Formula, Symmetry, Case, Method, Remark, Result
α-BeO, -, "hydrogen interstitial defect, net spin 1 μB at charge 0 and 0 μB at charge -1", hybrid DFT (HSE06), one charge is never the lowest (negative U), mass-weighted displacement ΔQ between the charge states (0/-1) 1.47 amu^½ Å; largest displacement of an atom between the charge states (0/-1) 0.22 Å
interstitial O near the interface of amorphous HfO2 on amorphous SiO2, -, "1.0 Å into the amorphous HfO2 from interface 2, bonded to 2 Hf + 1 O at charge +2, bonded to 2 Hf + 1 Si at charge -2", hybrid DFT (HSE06), one site in one model; a metastable level; the defect moves or rebonds away from this site; this method missed its lab check; includes rebonding, mass-weighted displacement ΔQ between the charge states (0/-1) 5.5 amu^½ Å
ordered Hf0.5Zr0.5O2, Pc, "sulfur substitutional on oxygen, on the O site with 2 Hf + 2 Zr neighbours at a mean 2.19 Å, net spin 0 μB at charge +4 and 1 μB at charge +3, in a metastable form at charge +3", DD-r2SCAN, it has rearranged away from the named sites; one charge is never the lowest (negative U); an unsure charge correction, mass-weighted displacement ΔQ between the charge states (+4/+3) 5.48 amu^½ Å; largest displacement of an atom between the charge states (+4/+3) 0.69 Å
β-Ga2O3, -, "carbon–vacancy complex (C_O–Vac_O), on the O site with 3 Ga neighbours at a mean 1.91 Å and the O site with 4 Ga neighbours at a mean 2.01 Å, net spin 0 μB at charge +2 and 1 μB at charge +1, in a metastable form at charge +2", DFT (r2SCAN), one charge is never the lowest (negative U), mass-weighted displacement ΔQ between the charge states (+2/+1) 1.74 amu^½ Å; largest displacement of an atom between the charge states (+2/+1) 0.12 Å
cubic In2O3, -, "hydrogen–oxygen complex (H_i–O_i), net spin 1 μB at charge +2 and 0 μB at charge +1, in a metastable form at charge +2", DFT (r2SCAN), the pair isn't bound at some charges; one charge would lose its carrier to a band, mass-weighted displacement ΔQ between the charge states (+2/+1) 2.69 amu^½ Å; largest displacement of an atom between the charge states (+2/+1) 0.42 Å
diamond (C), -, "substitutional tungsten impurity, net spin 0 μB at charge -2 and 1 μB at charge -3", hybrid DFT (HSE06), an unsure charge correction, mass-weighted displacement ΔQ between the charge states (-2/-3) 2.08 amu^½ Å; largest displacement of an atom between the charge states (-2/-3) 0.14 Å
4H-SiC, -, "aluminum–vacancy complex (Al_Si–Vac_C), on the hexagonal site of Si and the quasi-cubic site of C, net spin 0 μB at charge -1 and 1 μB at charge -2, in a metastable form at charge -1", HISS, the spin is unsure, mass-weighted displacement ΔQ between the charge states (-1/-2) 2.04 amu^½ Å; largest displacement of an atom between the charge states (-1/-2) 0.24 Å
monoclinic HfO2, -, "silicon–hydrogen complex (Si_Hf–H_i), net spin 1 μB at charge 0 and 0 μB at charge -1", DD-r2SCAN, one charge is never the lowest (negative U), mass-weighted displacement ΔQ between the charge states (0/-1) 2.74 amu^½ Å; largest displacement of an atom between the charge states (0/-1) 1.02 Å
theta-Al2O3, -, "fluorine substitutional on oxygen, on the O site with 3 Al neighbours at a mean 1.79 Å, net spin 1 μB at charge 0 and 0 μB at charge -1, in a metastable form at charge -1", HISS, one charge is never the lowest (negative U), mass-weighted displacement ΔQ between the charge states (0/-1) 3.02 amu^½ Å; largest displacement of an atom between the charge states (0/-1) 0.50 Å
interstitial oxygen near the interface between amorphous HfO2 and the underlying amorphous In2O3, -, "6.9 Å into the amorphous In2O3 from interface 1, bonded to 2 O at charge +2, bonded to 4 In at charge -2", hybrid DFT (HSE06), one site in one model; a metastable level; the glass itself may hold the carrier; its depth differs with its charge; this method missed its lab check; includes rebonding, mass-weighted displacement ΔQ between the charge states (+1/0) 14.1 amu^½ Å
wurtzite GaN, P63mc, "Li on Ga's site next to Mg on Ga's site, net spin 2 μB at charge -1 and 1 μB at charge -2", DD-r2SCAN, the pair isn't bound at some charges, mass-weighted displacement ΔQ between the charge states (-1/-2) 1.86 amu^½ Å; largest displacement of an atom between the charge states (-1/-2) 0.17 Å
rutile TiO2, P42/mnm, "Tc on Ti's site, net spin 3 μB at charge 0 and 2 μB at charge -1", DD-r2SCAN, depends on the cell's size, mass-weighted displacement ΔQ between the charge states (0/-1) 2.14 amu^½ Å; largest displacement of an atom between the charge states (0/-1) 0.15 Å
α-quartz SiO2, -, "technetium substitutional on silicon, net spin 4 μB at charge -1 and 3 μB at charge -2", DFT (r2SCAN), -, mass-weighted displacement ΔQ between the charge states (-1/-2) 3.58 amu^½ Å; largest displacement of an atom between the charge states (-1/-2) 0.41 Å
rutile SnO2, -, "osmium substitutional on tin, net spin 2 μB at charge +2 and 3 μB at charge +1, in a metastable form at charge +2", DFT (r2SCAN), a lower electronic state was found, mass-weighted displacement ΔQ between the charge states (+2/+1) 1.30 amu^½ Å; largest displacement of an atom between the charge states (+2/+1) 0.06 Å
zinc-blende AlAs, F-43m, "interstitial H, net spin 1 μB at charge 0 and 0 μB at charge -1", HISS, one charge is never the lowest (negative U), mass-weighted displacement ΔQ between the charge states (0/-1) 3.88 amu^½ Å; largest displacement of an atom between the charge states (0/-1) 0.45 Å
V_Al near the interface of coherently strained Al0.5Ga0.5N on GaN(0001), -, "1.6 Å into the Al0.5Ga0.5N from interface 1, the Ga face, (0001), of GaN against Al0.5Ga0.5N, at a site bonded to 4 N", hybrid DFT (HSE06), one site in one model; the defect moves or rebonds away from this site; this method missed its lab check; includes rebonding, mass-weighted displacement ΔQ between the charge states (+3/0) 11.5 amu^½ Å